Simulation summary

amorphous Ga-Zn mixed oxide with a molar Ga-to-Zn ratio of 1:5, Zn atom (bonded to 4 O at 1.90 to 2.06 Å), non-defective cell, melt-quench realization 3
functional: HSE06 on r2SCAN geometries
remark: such values missed their lab check; a learned potential made the glass
nuclear quadrupole coupling constant C_Q of ⁶⁷Zn: -19.5 MHz

amorphous In-Zn mixed oxide with a molar In-to-Zn ratio of 1:5, Zn atom (bonded to 5 O; to 4 O without the defect; 2.70 Å from the defect) at interstitial H (charge -1; as a hydroxyl; nearest metals Zn at 2.4 Å, Zn at 2.4 Å, Zn at 2.7 Å, Zn at 2.7 Å and Zn at 3.0 Å)
functional: HSE06 on r2SCAN geometries
remark: such values missed their lab check; a learned potential made the glass; it may ionize in a larger cell; metals trap two of the electrons, and in HSE06 such forms are almost never as stable as charge +1; includes a lasting rearrangement of the glass; the sign means little, as η is near 1
nuclear quadrupole coupling constant C_Q of ⁶⁷Zn: 20.8 MHz

amorphous Ga-Zn mixed oxide with a molar Ga-to-Zn ratio of 1:1, Zn atom (bonded to 4 O; 3.34 Å from the defect) at an O vacancy with one H 2.5 Å away (charge -1; as H on metal; the missing O was bonded to 1 Ga and 2 Zn; the metals nearest to the vacant site are Ga at 1.6 Å, Zn at 1.7 Å, Zn at 2.2 Å, Ga at 2.9 Å and Ga at 3.3 Å)
functional: r2SCAN meta-GGA
remark: such values missed their lab check; a learned potential made the glass; metals trap two of the electrons
nuclear quadrupole coupling constant C_Q of ⁶⁷Zn: 21.0 MHz
η (EFG): 0.76